Simulation summary

formula, space group, system, functional, remark, result
a parallel bilayer of H-MoTe2 sliding from AbA BcB to AbA CaC stacking, -, "under a vertical pressure of 2 GPa, sites lettered from the bottom, anions in capitals", rev-vdW-DF2, not checked against measurements; sensitive to the choice of valence shells, "γDW (shear, Frenkel-Kontorova) 1.240 eV/nm; tensile domain wall energy γDW from the Frenkel-Kontorova model 1.988 eV/nm; tensile DW width (FK model) 3.83 nm"
the gas-phase dissociative electron attachment e⁻ + C3F3 → CFCCF⁻ + F, -, parent molecule: trifluoropropargyl radical, CCSD(T)//ωB97X-D3(BJ), not checked against measurements, thermochemical reaction threshold ΔE(0 K) 2.91 eV
gas-phase dissociation SiH(NHtBu)2⁻ → SiH(NHtBu) + NHtBu⁻, -, -, ωB97M-V//ωB97X-D3(BJ), not checked against measurements, E_diss at 0 K 2.73 eV
amorphous In-Ga-Zn oxide (In:Ga:Zn = 1:3:6), -, "O atom (bonded to 1 Ga and 3 Zn at 1.84 to 2.13 Å), defect-free, quenched sample 1", LAK on r2SCAN geometries, such values missed their lab check; a learned potential made the glass, ¹⁷O C_Q 2.47 MHz
α-alumina, "R-3c, #167", "substitutional Sn impurity at the Al site (Sn_Al), ground-state configuration in each charge state", HSE, not checked against measurements, "(+1/-1) charge transition level above the VBM at -1.5% hydrostatic volume change 5.947 eV; (+1/-1) charge transition level above the VBM at +1.5% hydrostatic volume change 5.757 eV; thermodynamic transition level ε(+1/-1) relative to the valence band maximum under -2% biaxial strain in the (001) plane 6.118 eV; thermodynamic transition level ε(+1/-1) relative to the valence band maximum under +2% biaxial strain in the (001) plane 5.385 eV; Fermi level above EV at which the stable charge state changes between +1 and -1, at -1% strain under uniaxial stress along [100] 5.895 eV; Fermi level above EV at which the stable charge state changes between +1 and -1, at +1% strain under uniaxial stress along [100] 5.767 eV"
NH2/NH-terminated β-Si3N4(0001) with 6.0 NH2 nm⁻² and 6.0 NH nm⁻², -, "surface N atom (bonded to H and Si, and to Hf of the adsorbate; accepting an H bond from N; 0.1 Å above the adsorbate-free surface's top heavy atom) beside the adsorbed product of the step N-Hf(NH2)(NEtMe)2* + NH3 → N-Hf(NH2)2(NEtMe)* + HNEtMe (earlier: Hf(NEtMe)4 binds at N-H and loses NEtMe as HNEtMe, then NH3 replaces the grafted group's NEtMe with NH2, releasing HNEtMe), 0.67 nm⁻² coverage", PBEsol ΔSCF on r2SCAN+rVV10 geometries, "its lab check passed, but had no case like this; the product may have lower forms", binding energy Eb of the nitrogen 1s level with respect to the vacuum level of the surface without adsorbates (calibrated to one measured line) 400.49 eV; N 1s relative binding energy (substrate line set to zero) -0.06 eV
transfer of CH3N(CH3)CH2C(CH3)O from adsorbed Ni(CH3N(CH3)CH2C(CH3)O) onto the Si-terminated NiSi2(111) surface leaving Ni as an adatom, -, -, optB88-vdW//rev-vdW-DF2, this method puts whole depositions too far uphill, reaction energy at infinite separation of the adsorbed species 0.13 eV
WSi2, -, "step along [1-10] on the (110) surface, C11b structure, unreconstructed, one layer high, from the vicinal (1 1 -1) surface with terraces 7.8 Å wide, third lowest-energy edge termination in PBEsol at midway chemical potentials, whose least coordinated atom is W with 5 neighbours, with 1 fewer Si atom per period than the crystal and its terraces would have, for the W atom with 8 neighbours within 3.13 Å", GGA-PBEsol, -, outward displacement from the bulk position normal to the vicinal surface -0.13 Å; mean bond strain with respect to the bulk crystal -1.3 %; mean energy of the filled d states (EF set to zero) -2.39 eV
amorphous indium gallium zinc oxide (In:Ga:Zn = 2:3:1 in atomic ratio) with interstitial fluorine, -, "fluoride site at q = -1, F–In bond lengths 2.22 and 2.29 Å, Fermi level at the CBM, referenced to ½F2", HSE, a learned potential made the glass; not checked against measurements; one site in one model, charged-state formation energy (q = -1) -3.56 eV
amorphous Na2Si2O5 with one added Cu atom, -, "q = 0, ensemble mean over amorphous models, lowest-energy site in each", HSE06 on r2SCAN geometries, not checked against measurements; a learned potential made the glass; charge or spin leaves the guest in some cells; an electronic state is unsure, formation energy with μ_Cu set to the energy of an isolated Cu atom -0.54 eV
hydrogenated amorphous carbon (a-C:H) with 36% H (modelled as C96H54), -, "one H2O molecule, at one cell's bottleneck, in a ring of 21 C atoms, centred 1.31 Å from the nearest atom of the undisturbed glass, closest contact H to C 1.73 Å", r2SCAN+rVV10, "not checked against measurements; the glass is a bond-switching model; for the intact gas, which may also react with the glass", "permeation barrier (highest point on the lowest-barrier path through the glass, relative to the free gas) 0.85 eV; diffusion barrier (highest point on the lowest-barrier path through the glass, relative to the lowest-energy site) 1.40 eV; ΔE_ZPE for the barrier to permeation 0.08 eV"
AlN(0001) surface terminated by NH2 on three quarters of the top Al and by NH3 on the remaining quarter, -, "reaction N-H* + Ru(EtCp)(dmpd) → N-Ru(EtCp)* + Hdmpd (Ru(EtCp)(dmpd) = (2,4-dimethylpentadienyl)(ethylcyclopentadienyl)ruthenium), cell footprint 1.00 nm²", HSE06-D3(BJ)//r2SCAN+rVV10, not checked against measurements; the gaseous product is hardly bound there; the polar slab has an unscreened field, "ΔE, separated reactants → adsorbed products 1.75 eV"